| crystal | space group | case | theory | remark | result |
|---|---|---|---|---|---|
| amorphous InGaZnO$_4$ (a-InGaZnO$_4$) | - | O atom (bonded to 3 In and 1 Zn; 2.67 Å from the defect) at an O vacancy with one H 2.4 Å away (charge -1; as H on metal; the missing O was bonded to 3 In and 1 Ga; the metals nearest to the vacant site are Ga at 1.4 Å, In at 1.9 Å, In at 2.1 Å, In at 2.5 Å and Ga at 3.4 Å) | r2SCAN meta-GGA | such values missed their lab check; a learned potential made the glass; it may ionize in a larger cell; metals trap two of the electrons, and in HSE06 such forms are almost never as stable as charge +1 | ¹⁷O C_Q 1.60 MHz; EFG asymmetry parameter η 0.63 |
| reaction Ir(MeCp)(chd)* → Ir(cyclo[CH2CHCHCHCHCH])(MeCp)* + H* on Ir(211) precovered with 1.6 (MeCp) per nm² | - | 1.82 nm² cell, chd: 1,3-cyclohexadiene | r²SCAN+rVV10//rev-vdW-DF2 | the same calculation in rev-vdW-DF2 missed its lab check on clean surfaces' barriers | transition-state energy relative to the gas-phase reactant -3.02 eV |
| ZrSiO4 | I41/amd | La on Zr's site next to N on O's site, charge +1, spin 1/2, about C1 symmetry, nucleus: Zr with 7 O at 2.04 to 2.50 Å and 1 N at 2.26 Å, 2.26 Å from the atom with the most spin | DD-PBE0 on HSE06 geometries | a lower, rearranged state exists; the isotropic part lacks core polarization | axial hyperfine parameter b of ⁹¹Zr (defined by A∥ = a + 2b) -2.53 MHz |
| o-hafnium dioxide | Pca2$_1$ | nitrogen-silicon pair (N$_\text{O}$–Si$_\text{Hf}$), charge +3, at a 3-fold site of O, C1 symmetry, local vibrational mode: the highest of 2 | r2SCAN meta-GGA | its lab check passed, but had no case like this | Δω$_{harm}$ (¹⁴N → ¹⁵N at the defect N) -19.8 cm⁻¹; ²⁸Si→³⁰Si isotope shift of the harmonic frequency for the defect's Si atom -1.9 cm⁻¹ |